Calculated properties

With r2SCAN, we obtain for an O atom (bonded to 1 In, 1 Ga and 2 Zn; 2.76 Å from the defect) at an O vacancy (charge +2; the missing O was bonded to 1 In and 2 Ga; nearest metals Ga at 2.1 Å, In at 2.2 Å, Ga at 2.4 Å, Zn at 3.0 Å and Ga at 3.0 Å) in amorphous InGaZnO4 cooled from the melt at 270 K/ps (remark: such values missed their lab check; a learned potential made the glass; includes a lasting rearrangement of the glass) a quadrupole coupling C_Q of ¹⁷O of -3.60 MHz and a field-gradient asymmetry η of 0.52.